First-principles data

zinc-blende SiGe [F-43m], Re on Si's site, an ordered alloy, charge 0, spin 1/2, about D2d symmetry
functional: DD-PBE0 on HSE06 geometries
integrated spin density summed over all Ge sites: 0.02 electrons
integrated spin density summed over all Re sites: 0.83 electrons
integrated spin density summed over all Si sites: 0.14 electrons

CCHCHC on Rh(211) with 5.6 preadsorbed O atoms per nm², 1.07 nm² cell
functional: rev-vdW-DF2
remark: the layer rearranges into a higher form than its reference, and a lower one may exist; the search may have missed a lower arrangement of the layer
net Bader charge of the adsorbate: -0.62 e
adsorption-induced work function shift Δφ: -0.44 eV
maximum harmonic vibrational wavenumber of the adsorbate: 3064 cm⁻¹

amorphous oxide of In and Zn in the atomic ratio 1:1, O atom (bonded to 2 In and 2 Zn; to 2 In and 3 Zn without the defect; 3.85 Å from the defect) at interstitial H (charge -1; as H on metal; nearest metals In at 1.8 Å, Zn at 2.6 Å, In at 3.1 Å, Zn at 3.1 Å and Zn at 3.1 Å)
functional: LAK on r2SCAN geometries
remark: such values missed their lab check; a learned potential made the glass; usually not the lowest form at this charge
nuclear quadrupole coupling constant C_Q of ¹⁷O: 1.59 MHz

amorphous oxide of In and Ga in the atomic ratio 2:1, In atom (with a share of the trapped electrons; neighbours O at 2.17, 2.23, 2.23 and 2.28 Å; nearest metal In at 3.07 Å; 5.59 Å from the defect) at interstitial H (charge -1; as a hydroxyl; nearest metals In at 2.6 Å, In at 2.6 Å, Ga at 2.8 Å, Ga at 2.9 Å and In at 2.9 Å)
functional: r2SCAN ΔSCF
remark: not checked against measurements; a learned potential made the glass; it may ionize in a larger cell; metals trap two of the electrons, and in HSE06 such forms are almost never as stable as charge +1; includes a lasting rearrangement of the glass; without the cell's charged background, about 0.2 eV higher per unit of positive charge
In 3d BE shift vs. mean In BE of the defect-free film: -0.58 eV

NH2/H-terminated AlN(10-10) (one NH2 on each surface Al, one H on each surface N), band of the N-C stretch of CH3 bonded to N (mixed with the C-C stretch of CH3 bonded to C; the 3rd highest in wavenumber of 3 such; 2 modes per cell) at the reacting site after the step N-H* + Hf(NEtMe)4 → N-Hf(NEtMe)3* + HNEtMe, 0.9 nm² cell
functional: rev-vdW-DF2
remark: the product may have lower forms
average bond length for the stretching mode: 1.463 Å

amorphous In-Ga-Zn-O (In:Ga:Zn = 1:3:2), O atom (neighbours Ga at 1.93 Å (which has 5 O), Ga at 1.99 Å (5 O), Ga at 2.03 Å (4 O), In at 2.28 Å (5 O); 2.35 Å from the defect) at an O vacancy (charge 0; the missing O was bonded to 1 In and 2 Ga; nearest metals Ga at 1.6 Å, Ga at 1.8 Å, In at 2.5 Å, Ga at 3.0 Å and Zn at 3.2 Å)
functional: LAK on r2SCAN geometries
remark: such values missed their lab check; a learned potential made the glass
nuclear quadrupole coupling constant C_Q of ¹⁷O: -1.95 MHz
EFG tensor asymmetry: 0.58

amorphous oxide of In and Zn in the atomic ratio 1:3, In atom (with a share of the trapped electrons; neighbours O at 2.12, 2.17, 2.25 and 2.30 Å; nearest metal In at 2.85 Å; 4.11 Å from the defect) at interstitial H (charge -1; as a hydroxyl; nearest metals Zn at 2.5 Å, In at 2.5 Å, Zn at 2.6 Å, In at 2.7 Å and Zn at 2.7 Å)
functional: r2SCAN
remark: a learned potential made the glass; it may ionize in a larger cell; metals trap two of the electrons, and in HSE06 such forms are almost never as stable as charge +1
excess s-electron population in the atomic sphere over that of the same atom in the absence of the defect: 0.11

clean Mo(211) surface after uptake of 6.2 N atoms/nm², 0.97 nm² cell
functional: r2SCAN+rVV10
remark: r2SCAN+rVV10's magnetism here may be an artefact; this method missed its lab check on level shifts
E_vac − E_F: 4.57 eV
shift in work function (ΔΦ) caused by the surface modification: 0.37 eV

amorphous oxide of In and Zn in the atomic ratio 2:1, O atom (bonded to 3 In and 1 Zn; 3.47 Å from the defect) at interstitial H (charge -1; as a hydroxyl; nearest metals In at 2.4 Å, In at 2.5 Å, Zn at 2.6 Å, In at 2.7 Å and In at 2.8 Å)
functional: r2SCAN
remark: not checked against measurements; a learned potential made the glass; it may ionize in a larger cell; metals trap two of the electrons, and in HSE06 such forms are almost never as stable as charge +1; includes a lasting rearrangement of the glass; without the cell's charged background, about 0.2 eV higher per unit of positive charge; with the core hole its sign may differ
initial-state contribution to the O 1s binding energy shift from the average over O atoms in the defect-free film: -0.02 eV
initial-state chemical shift of the O 1s XPS binding energy from the same atom's defect-free value: -0.28 eV

gallium nitride (GaN), Ga vacancy defect complexed with a Mn dopant on a Ga site, in its lowest form at each charge
functional: r2SCAN
remark: the spin is unsure; not checked against measurements
relaxation volume in charge state 0: 1.8 Å³
slope of the defect formation energy versus biaxial strain in the (001) plane (tensile positive) for charge state 0: -90 meV/%
minimum ∂E_form/∂ε over orientations, uniaxial tension along [100] with lateral relaxation, charge state 0: -35 meV/%
rate of change of the formation energy with uniaxial-stress tensile strain along [100], q = 0, highest value over orientations: -28 meV/%

Sn diffusion along the coincidence interface of Cu(111) with β-Si3N4(0001), matched at 9:1 surface cells, rotated by 0°, Si3N4 strained by -0.3% and -0.3%
functional: RPBE
remark: the same calculation in r2SCAN missed its lab check; an idealized interface
solute segregation energy from the preferred site in bulk copper (negative for binding): -0.43 eV

cluster of 5 Nb atoms on the bare TiC(100) surface, lowest heaped or upright form
functional: r2SCAN+rVV10
d_min(Nb-Nb) in the cluster: 2.48 Å
minimum distance to surface C atoms: 1.96 Å
Bader net charge on the supported cluster (positive = electron-deficient): 1.57 e
cluster net spin magnetic moment from Hirshfeld analysis: 0.5 Bohr magnetons
adhesion energy relative to the free cluster frozen in its supported geometry (positive = bound): 14.68 eV

amorphous oxide of Ga and Zn in the atomic ratio 1:1, O atom (bonded to 1 Ga and 2 Zn; 3.12 Å from the defect) at an O vacancy (charge 0; the missing O was bonded to 1 Ga and 2 Zn; nearest metals Ga at 1.5 Å, Zn at 1.6 Å, Zn at 1.7 Å, Zn at 3.5 Å and Zn at 3.6 Å)
functional: r2SCAN
remark: not checked against measurements; a learned potential made the glass; with the core hole its sign may differ
initial-state contribution to the O 1s binding energy shift from the average over O atoms in the defect-free film: -0.30 eV
initial-state chemical shift of the O 1s XPS binding energy from the same atom's defect-free value: 0.04 eV

Ga vacancy near the SiO2 interface on both polar faces of Al0.25Ga0.75N, 1.2 Å into the Al0.25Ga0.75N from interface 2, the N face, (000-1), of Al0.25Ga0.75N against SiO2, at a site bonded to 4 N, Fermi level at the VBM of Al0.25Ga0.75N, against α-Ga
functional: HSE06
remark: one site in one model; includes a wider rearrangement of the stack; not converged with the cell's size; a hybrid's energy for a metal is a doubtful reference; not checked against measurements
formation energy, charge state +2: 2.10 eV
formation energy, charge state +1: 3.97 eV
formation energy, charge state 0: 5.99 eV

GeS2 glass, reaction Ge-S + H2S → Ge-SH + H-S of one molecule with one Ge-S bond, at one 2.26 Å bond picked as typical, with the attacked Ge bonded to 4 S, and the leaving S to 2 Ge at an angle of 82° to the bond
functional: r2SCAN+rVV10
remark: barely checked against measurements; a learned potential made the glass; probably about 0.2 eV too low, to judge by coupled cluster on molecules
transition-state energy relative to the gas-phase molecule and pristine glass: 1.21 eV
E_act with respect to the molecule's most favorable state next to the bond: 0.47 eV

bare (111)-oriented Ir, band of the symmetric C-H stretch of CH3 bonded to C (the lower in wavenumber of 2 such; one mode per cell) at the reacting site after the step ZnEt2 → ZnEt* + Et*, 1.0 nm² cell
functional: PBEsol
remark: such values missed their lab check in r2SCAN+rVV10; the product may have lower forms
wave number (harmonic): 2841 cm⁻¹

additional B atom in a-Ta2N, mean over cells, no tunneling
functional: RPBE + harmonic transition-state theory on rescaled r2SCAN geometries and vibrations
remark: not checked against measurements; a most stable site has a host atom moved to another place, and a lower one may have been missed; an unconverged hop may be higher; a site's energy may be too low, if the glass itself settled; for H in metallic glasses such barriers are mostly above the measured ones; a learned potential made the glass; may be off by several orders of magnitude
log10 of the diffusion coefficient in m²/s at 25 °C: -58.7
log10 of the diffusion coefficient in m²/s at 100 °C: -48.2
log10 of the diffusion coefficient in m²/s at 400 °C: -29.6

amorphous SiO2 with 4.1 Si-CH3 per nm², band of the antisymmetric Si-C stretch of CH3 bonded to Si (mixed with the rock of CH3 bonded to Si; motion of the slab's own bonds; one mode per cell), 1.5 nm² cell
functional: PBEsol
remark: such values missed their lab check in r2SCAN+rVV10; one small patch, and a learned potential made the glass
wave number (harmonic): 788 cm⁻¹

zinc-blende ZnS [F-43m], H interstitial defect complexed with an Al dopant on a Zn site, charge 0
functional: r2SCAN
remark: such values missed their lab check, which had only other elements
initial-state S 2p core-level binding-energy shift relative to the perfect crystal, averaged over 3 atoms 2.4 Å from the defect center: 0.02 eV
initial-state Zn 2p core-level binding-energy shift relative to the perfect crystal, averaged over 2 atoms 2.7 Å from the defect center: -0.18 eV
initial-state shift in Zn 2p core-electron binding energy (ΔCEBE) from its perfect-crystal value, for a single atom 2.8 Å from the defect center: -0.17 eV
mean S 2p BE shift vs. defect-free bulk in the initial-state approximation (3 atoms 3.4 Å from the defect centre, lower-valued of 2 groups at this distance): -0.09 eV
initial-state S 2p core-level binding energy shift relative to the pristine crystal for an atom 3.4 Å from the defect center (higher value of 2 inequivalent site types at that distance): 0.07 eV
initial-state Zn 2p core-level binding-energy shift relative to the perfect crystal, averaged over 4 atoms 4.1 Å from the defect center: 0.06 eV

C2H4 on free-standing single-layer h-BN, coverage 0.74 per nm², intact
functional: r2SCAN+rVV10
net Bader charge of the adsorbate: 0.00 e
vacuum energy level shift on adsorption: 0.00 eV

adsorbed CH3 on the mixed Al/Ni-terminated (110) surface of NiAl with an ethylcyclopentadienyl (EtCp) precoverage of 3.0 per nm², 1.64 nm² cell
functional: r2SCAN+rVV10//rev-vdW-DF2
remark: the same calculation in rev-vdW-DF2 missed its lab check on clean surfaces
E_ads (negative if bound): -1.38 eV

substrate-free HfO2 film 6 cation layers thick, cut parallel to the (101) plane of the tetragonal P42/nmc crystal, indexed on a 3.6 × 3.6 × 5.2 Å cell, with 2 H2O taken up on each face, doped with 2 Gd for Hf and 1 O vacancy per 45 Å² cell, dopants in the middle layers
functional: PBEsol on r2SCAN+rVV10 geometries
remark: not checked against measurements; the doped film is only metastable; sensitive to the arrangement of H; its sign can depend on which middle layer the dopants took
change in the vacuum-level step ΔE_vac due to doping (high-E_vac minus low-E_vac surface, labeled before doping): 0.74 eV

polar orthorhombic (Pca21) ZrO2 with Er on 6.25% of the cation sites and compensating vacancies on 1.56% of the O sites, clamped to the polar phase's (001) plane at +2% biaxial strain, in its own lowest orientation, one quasi-random Zr30Er2O63 cell
functional: r2SCAN
remark: not checked against measurements
ΔE vs. polar Pca21 film: -13.8 meV per formula unit

(2×1)-reconstructed silicon (100) surface with one chlorine atom bonded to each dimer atom, one impact of a neutral 50 eV Ar atom, incident at 55° from the normal, on a line that passes 0.91 Å from Cl 1.9 Å above the top and 1.65 Å from Si 1.2 Å below the top, slab at 0 K, depths below the host's highest atom, negative above it
functional: r2SCAN molecular dynamics
remark: one trajectory, not a mean
distance from the projectile to the nearest atom at 0.8 fs: 3.72 Å
distance from the projectile to the nearest atom at 5 fs: 3.42 Å
distance from the projectile to the nearest atom at 9.2 fs: 3.23 Å
distance from the projectile to the nearest atom at 13.4 fs: 3.15 Å
distance from the projectile to the nearest atom at 17.6 fs: 3.22 Å
distance from the projectile to the nearest atom at 21.7 fs: 3.12 Å